Q: What does r2SCAN+D3(BJ)-ATM give for BiTaO4 in P-1?
A: The formation energy is -2.44 eV/atom.

Q: What does r2SCAN+SOC give for tetragonal SrMg2InSn in I4mm (remark: doubtful: it includes the strain energy of another functional's geometry)?
A: The formation energy is -0.48 eV/atom.

Task: estimate the DFT-PBEsol result for Ta3W2C5 in Immm.
Answer: formation energy -0.34 eV/atom

Q: What does vdW-DF give for Ba2AlSnAs in P21/m?
A: The formation energy is -0.91 eV/atom.

Task: estimate the MACE-MPA-0 (machine-learned potential) result for orthorhombic Sr3GeO in Imma.
Answer: formation energy -1.48 eV/atom

Q: What does MACE-MPA-0 (machine-learned potential) give for monoclinic Hg2Zn4S2TeSe3 in Cm?
A: The formation energy is -0.49 eV/atom.

Task: estimate the DFT-PBEsol result for rhombohedral CdGa4Sb4S in R3m.
Answer: formation energy -0.21 eV/atom

Task: estimate the DFT-PBEsol result for triclinic La8SiGeP4Se2 in P-1.
Answer: formation energy -1.48 eV/atom